DFT-PBEsol predicts that the band of the Si-O stretch of O bonded to Ru and Si (one mode per cell) at the reacting site before the step O-Ru(EtCp)* + N2H4 → O-Ru(NHNH2)* + EtCpH (earlier: Ru(EtCp)(dmpd) binds at O-H and loses dmpd as Hdmpd; dmpd = 2,4-dimethylpentadienyl) on (101) surface of α-cristobalite SiO2 with 4.9 Q³ silanols/nm² (1.6 nm² supercell) (remark: another conformer than in r2SCAN+rVV10) has a mean length of the bonds involved in the stretch of 1.603 Å.